At the PET-OMat-S (machine-learned potential) level, IrCo$_2$Pt (C2/m) shows a formation energy per atom of 0.02 eV/atom.